Computed values

compound & symmetry & case & functional & remark & result \\
\hline
an extra O atom in amorphous Ta50C25N25 & - & in one cell, at the most stable site, with nearby atoms Ta 1.98, Ta 1.99, Ta 2.17 Å away & DFT (r2SCAN) & a learned potential made the glass & lowest of the three O vibrational frequencies with host atoms fixed 310 cm⁻¹; second-highest of the three vibrational frequencies of O in the frozen host 419 cm⁻¹; oxygen vibrational wavenumber in the fixed host (highest of three modes) 659 cm⁻¹ \\
4H-SiC & P63mc & interstitial Co, net spin 2 μB at charge +1 and 1 μB at charge 0, in a metastable form at charge +1 & HISS & one charge is never the lowest (negative U); such barriers missed their lab check, and real ones can be far lower & electron capture barrier E$_{b}$ (classical, CCD, initial charge state q = +1) 1.04 eV; Marcus electron-capture barrier, q = +1 0.76 eV; Marcus barrier for hole capture in charge state 0 1.07 eV \\
gaseous AlMe3(OMe2) & - & name: (dimethyl ether)trimethylaluminium & binary-encounter-Bethe (BEB) theory on Hartree-Fock orbitals with an ωB97M-V threshold & not checked against measurements & rate coefficient for ionization by electron impact (Maxwell–Boltzmann distribution, k_BT_e = 2 eV) 6.2e-16 m³/s; rate coefficient for ionization by electron impact (Maxwell–Boltzmann distribution, k_BT_e = 3 eV) 4.5e-15 m³/s; rate coefficient for ionization by electron impact (Maxwell–Boltzmann distribution, k_BT_e = 5 eV) 2.7e-14 m³/s; rate coefficient for ionization by electron impact (Maxwell–Boltzmann distribution, k_BT_e = 10 eV) 1.4e-13 m³/s \\
H-terminated Si(001)-(2×1) apart from the reaction site, with one subsurface As atom directly below the reaction site & - & reaction Cl* + H* → HCl(g) (recombinative desorption) at neighbouring atoms of two dimers in one row (Si-Cl and Si-H), 2.36 nm² surface cell & transition-state theory on rev-vdW-DF2//r2SCAN+rVV10 & r2SCAN+rVV10 missed its lab check on barriers; the products lie above the transition state & lg(k/s⁻¹) at 400 °C -0.5; lg(k/s⁻¹) at 600 °C 2.7; lg(k/s⁻¹) at 800 °C 4.7; lg(k/s⁻¹) at 1000 °C 6.0 \\
BN & F-43m & Na on B's site, charge +1, 3 unpaired electrons, no free-carrier scattering, 1e20 defects/cm³ & PBEsol (partly with r2SCAN force constants) + T-matrix and Boltzmann transport & the same calculation in r2SCAN missed its lab check on dopants that give free carriers; the defect's scattering is probably a little low; leaves out scattering by the defect's spin or reorientation; from a small supercell, whose images affect the defect strongly & relative lowering of the 300 K lattice thermal conductivity 61 %; additional thermal resistivity at 300 K 1.8 m K/kW \\
α-cristobalite SiO2(101) with 4.9 single silanols per nm² & - & C atom (in C3H9O3Si; bonded to 3 H and Si; one of 2 alike) of the adsorbed product of the step O-SiMe3* + O3 → O-SiMe2(OOOMe)* (earlier: SiMe3(NMe2) binds at O-H and loses NMe2 as HNMe2), coverage 0.61 per nm² & r2SCAN ΔSCF on r2SCAN+rVV10 geometries & its lab check passed, but had no case like this; the product may have lower forms & binding energy E$_{b}$ of the carbon 1s level with respect to the vacuum level of the surface without adsorbates (calibrated to one measured line) 289.86 eV \\
β-Ga$_{2}$O$_{3}$ & C2/m & F-vacancy pair (F$_{O}$–Vac$_{Ga}$), charge +1, spin 3/2, on the Ga site with 4 O at a mean 1.84 Å and the O site with 3 Ga at a mean 1.91 Å, about Cs symmetry, nucleus: Ga with 6 O at 1.91 to 2.06 Å, 3.42 Å from the atom with the most spin, mean of 2 alike & DD-PBE0 on HSE06 geometries & the ground state is unsure & net spin within the atom's Voronoi cell -0.006 electrons \\
amorphous Ta2O5 with 4.7 OH per nm² & - & reaction EtOH → OEt* + H* (by O-H scission; EtOH = ethanol), 1.27 nm² cell, gas at 10 Pa & transition-state theory on r2SCAN+rVV10 & this method missed its lab check on sticking probabilities; a lower path may exist; one patch of a glass that a learned potential made; the slab has a lower form; with estimated vibrations & log10 of the attempt frequency for reaction from the adsorbed state in s⁻¹ at 250 °C 12.5; common logarithm of the forward reaction rate coefficient (per second, from the adsorbed state) at 250 °C 6.5 \\
gas-phase dissociative ionization e⁻ + P(vinyl)3 → P(vinyl)2⁺ + C2H3 + 2 e⁻ & - & - & r2SCAN-D4//ωB97X-D3(BJ) & not checked against measurements & minimum energy thermochemically required for the reaction at 0 K 10.36 eV \\
rutile TiO$_{2}$ with 2 Al_Ti and 1 V_O per 8-f.u. cell & - & lowest-energy configuration found, (110) film coherently strained to RuO$_{2}$, space group Cm, ideal rutile axes with a ≤ b, single domain at 0 K and constant strain & DFT-PBEsol & the same calculation in r2SCAN+rVV10 missed its lab check; the cell is polar, so this may be a frozen ferroelectric's response; undoped rutile TiO2 comes out much too soft & large-signal ε$_{r}$ (E ⊥ film plane, ±1 MV/cm) 30.4; out-of-plane ΔP at 1 MV/cm (stiffer polarity) 2.51 μC cm⁻²; dielectric energy storage density under 1 MV/cm perpendicular to the film for the stiffer field sign 1.23 J/cm³ \\
pristine RuAl (110) facet & - & surface Al atom (bonded to 6 Ru and 3 Al, and to N of the adsorbate; 0.1 Å above the adsorbate-free surface's top heavy atom) beside reacted Sn(NMe2)4 (split into C6H18N3Sn (on Al and Ru) and C2H6N (on Al and Ru)), at a coverage of 1.00/nm² & RPBE ΔSCF on r2SCAN+rVV10 geometries & its lab check passed, but had no case like this; its calibration, in a metal, may not carry over; other products may be lower & Al 2p3/2 XPS peak position on a Fermi-referenced binding-energy scale calibrated with one measured line 72.14 eV \\
tetragonal P42/nmc HfO$_{2}$ with Gd substituting 6.25% of the cation sites and charge-compensating vacancies on 1.56% of the O sites & - & epitaxial constraint: polar phase (001), biaxial strain -2%, orientation of lowest energy for this phase, 1 SQS, Hf$_{30}$Gd$_{2}$O$_{63}$ & DFT-PBEsol & not checked against measurements & mean high-frequency relative permittivity 5.15 \\
monoclinic HfO$_{2}$ & - & F-vacancy pair (F$_{O}$–Vac$_{O}$), most favourable atomic arrangement for each defect charge & DD-r2SCAN & its two charges lie on unlike sites or axes; not checked against measurements & charge-state transition level (+/0) referenced to the VBM 5.49 eV; pressure coefficient of the (+1/0) charge transition level with respect to the valence band edge 10 meV/GPa; pressure coefficient of E$_{C}$ − ε(+1/0) -2 meV/GPa \\
a-InGaO (In:Ga = 2:1) & - & In atom (neighbours O at 2.09, 2.13, 2.15 and 2.15 Å; H at 1.83 Å; nearest metal Ga at 3.25 Å; 1.83 Å from the defect) at an O vacancy holding one H (charge +1; as H on metal; the missing O was bonded to 2 In and 1 Ga; nearest metals Ga at 1.9 Å, In at 2.0 Å, In at 2.1 Å, Ga at 3.4 Å and In at 3.6 Å) & HSE06 on r2SCAN geometries & such values missed their lab check, which had only other elements; a learned potential made the glass & quadrupole coupling constant C_Q of ¹¹⁵In 302 MHz; η (EFG) 0.09 \\
the reaction WI2* → WI* + I* on W(110) & - & - & harmonic transition-state theory on rev-vdW-DF2 & this method missed its lab check on barriers; a bond is so stretched that an adsorbate may be little more than its pieces; the path may not begin at the reactant's pose & log10 k$_{fwd}$ (s⁻¹) at 200 °C 7.9; log10 k$_{fwd}$ (s⁻¹) at 300 °C 8.7; log10 k$_{fwd}$ (s⁻¹) at 400 °C 9.2 \\
low-density amorphous structure of InGaZnO$_{4}$ at 4.75 grams per cubic centimetre & - & O vacancy holding one H (charge 0; as H on metal; the missing O was bonded to 1 In, 1 Ga and 1 Zn; nearest metals In at 1.8 Å, Zn at 2.0 Å, Ga at 2.3 Å, In at 3.7 Å and Zn at 4.1 Å) & hybrid DFT (HSE06) & not checked against measurements; a learned potential made the glass & relative energy E$_{rel}$ (zero at the mean of the two neighboring charge states, positive for a never-stable form) 0.34 eV \\